Calculated properties

Within r²SCAN, Th2Si3 (space group P6/mmm) is found to have a volume of 23 Å³/atom.